Simulation summary

- TiOs2Sn (Fm-3m), on the lattice of TiOs2Ge: rSCAN density of states N(E) averaged over approximately EF ± 0.2 eV 0.034 states/eV per atom
- SrMgIn2Al (I-4m2): DFT-PBEsol calculated band-gap energy 0.00 eV
- PtCd5 (Cmmm): DFT-HSE06 (remark: without LO-TO splitting) highest-frequency Γ mode without LO–TO splitting 144 cm^-1
- Mo2RuNi (I4/mmm): DFT-PBEsol bulk modulus K 286 GPa